Computed values

## Mg₂ZrSiP₄ (space group I4̄, #82), 10 GPa
WC results
electronic density of states near the Fermi level (within about 0.2 eV): 0.460 states/eV per atom

## B₆N₅P (space group Cm, #8), -0.8% (001) biaxial strain
r2SCAN+rVV10 results
electronic density of states near the Fermi level (within about 0.4 eV): 0.095 states/eV per atom

## Ni2SiO4 (space group Fd-3m), spins ferromagnetic
rSCAN results
net spin moment: 0.57 Bohr magnetons per atom

## Cd₇S₆Se (space group R3m, #160)
PET-OMAD-S (machine-learned potential) results
ΔH_f: -0.62 eV atom⁻¹

## CoAg₂Al₅ (space group P3̄m1, #164)
EAM (force field) results
remark: doubtful: it relaxed to a cell whose proportions differ from the given one's by over 8%
K_0: 99 GPa

## Co₄GeSi₃ (space group R3, #146), -1% (101̄0) biaxial strain
PET-MAD-S 1.6 (machine-learned potential) results
total energy per atom referenced to zero strain: 2.387 meV/atom
mean in-plane stress σ_∥ (positive = tensile): -3.791 GPa

## HfTa2ZrSi4 (space group Pmm2), +2% biaxial strain in the (001) plane
r²SCAN results
longest Hf–neighbour distance in the first coordination sphere: 3.102 Å
strain perpendicular to the (001) plane: -2.395 %

## CoNiCuAl (space group P4mm, #99), at the lattice parameters of PtNiCuAl
GGA-PBEsol results
net spin moment: 0.45 Bohr magnetons per atom

## Mo₆PtAl (space group Pm3̄, #200), -1% axial strain in the [001] direction
SevenNet-0 (machine-learned potential) results
total energy per atom referenced to zero strain: 2.180 meV/atom
uniaxial tensile stress (negative in compression): -4.419 GPa

## W₄MoN₅ (space group Cm, #8), 8 GPa
GGA-PBE results
volume per atom: 10.1 Å^3/atom

## trirutile Al₂TeO₆
MACE-MPA-0+D3(BJ) (machine-learned potential) results
volume per atom: 9.8 Å^3/atom

## KLaTi2O6 (space group P4/mmm)
GGA-PBEsol results
remark: without LO-TO splitting
ω_max(Γ): 737 cm-1